{"compound": "diamond-cubic Ge", "space_group": "Fd-3m", "system": "Cd on Ge's site, at the measured lattice, charge -1, spin 1/2, about Cs symmetry, nucleus: Ge with 3 Ge at 2.42 to 2.43 Å and 1 Cd at 2.51 Å, 4.15 Å from the atom with the most spin", "method": "HSE06", "remark": "probably depends on the cell's size; sensitive to the k-mesh; rough, as it's sensitive to the k-mesh; the isotropic part lacks core polarization", "⁷³Ge hyperfine principal value A1 (ordered by increasing magnitude) [MHz]": 3.19, "⁷³Ge principal hyperfine coupling constant of intermediate magnitude [MHz]": 3.97, "principal component of A(⁷³Ge) with the largest absolute value [MHz]": 4.11}
{"compound": "rutile GeO₂", "system": "Si–vacancy complex (Si_{Ge}–V_{Ge}), charge -3, spin 1/2, about C1 symmetry, nucleus: Ge with 6 O at 1.74 to 1.95 Å, 1.93 Å from the atom with the most spin", "method": "HSE06", "remark": "the isotropic part lacks core polarization", "⁷³Ge hyperfine principal value A1 (ordered by increasing magnitude) [MHz]": 8.95, "⁷³Ge principal hyperfine coupling constant of intermediate magnitude [MHz]": 8.98, "principal component of A(⁷³Ge) with the largest absolute value [MHz]": 9.76}
{"compound": "zinc-blende Si₀.₅Ge₀.₅", "system": "substitutional Nb impurity at the Si site (Nb_{Si}), an ordered alloy, charge 0, spin 1/2, about D2d symmetry, nucleus: Ge with 3 Si at 2.39 to 2.40 Å and 1 Nb at 2.54 Å, 2.54 Å from the atom with the most spin, mean of 4 alike", "method": "HSE06", "remark": "the isotropic part lacks core polarization", "⁷³Ge hyperfine principal value A1 (ordered by increasing magnitude) [MHz]": 14.4, "⁷³Ge principal hyperfine coupling constant of intermediate magnitude [MHz]": 14.9, "principal component of A(⁷³Ge) with the largest absolute value [MHz]": 17.3}
{"compound": "β-Si₃N₄", "space_group": "P6₃/m", "system": "Ge–Ge complex (Ge_{Si}–Ge_{Si}), charge -1, spin 1/2, about C1 symmetry, nucleus: Ge with 4 N at 1.81 to 1.83 Å, part of the defect, 3.2 Å from the atom with the most spin", "method": "HSE06", "remark": "this charge is never the stable one; the isotropic part lacks core polarization", "⁷³Ge hyperfine principal value A1 (ordered by increasing magnitude) [MHz]": 0.10, "⁷³Ge principal hyperfine coupling constant of intermediate magnitude [MHz]": 0.13, "principal component of A(⁷³Ge) with the largest absolute value [MHz]": -0.34}
{"compound": "monoclinic ZrO₂", "system": "Ge–N complex (Ge_{Zr}–N_{O}), charge 0, spin 1/2, on the O site with 3 Zr at a mean 2.09 Å, about C1 symmetry, nucleus: Ge with 5 O at 1.86 to 2.07 Å and 1 N at 1.93 Å, part of the defect, 1.93 Å from the atom with the most spin", "method": "HSE06", "remark": "this charge is never the stable one; the isotropic part lacks core polarization", "⁷³Ge hyperfine principal value A1 (ordered by increasing magnitude) [MHz]": 23.5, "⁷³Ge principal hyperfine coupling constant of intermediate magnitude [MHz]": 23.9, "principal component of A(⁷³Ge) with the largest absolute value [MHz]": 25.2}